hexagonal La2O3 in P-3m1, vacancy of O next to a vacancy of O, charge +1, spin 1/2, on the O site with 6 La at a mean 2.73 Å and the O site with 4 La at a mean 2.39 Å, about Cs symmetry | DD-PBE0 on HSE06 geometries | total spin-up minus spin-down population of the La atoms 0.74 electrons | total spin-up minus spin-down population of the O atoms 0.26 electrons